Calculated properties

HSE06 gives AcSr2NaTe2Se2 (space group P2/m, monoclinic) (uniaxial strain ε = +3% along [010]) a theoretical smallest direct gap of 2.043 eV.
HSE06 gives Al5PAs3Sb (space group Imm2, orthorhombic) a theoretical smallest direct gap of 1.827 eV.
HSE06 predicts that Sr6Ca2N4Se (space group R3m) has a theoretical smallest direct gap of 0.771 eV.
HSE06 gives BaZnSi2N4 (space group I-4) a theoretical smallest direct gap of 1.849 eV.
PBEsol0 predicts that Bi3AsS3Te3 (space group Pm, monoclinic) has a theoretical smallest direct gap of 1.438 eV.
GW (G0W0@r²SCAN) gives NbAg3Se2Te2 (space group Cmm2, orthorhombic) a theoretical smallest direct gap of 2.528 eV.
HSE06 gives B3NP2 (space group Imm2, orthorhombic) (uniaxial strain ε = +1.2% along [001]) a theoretical smallest direct gap of 1.993 eV.
HISS gives SnSiO4 (space group Pmmm, orthorhombic) a theoretical smallest direct gap of 5.375 eV.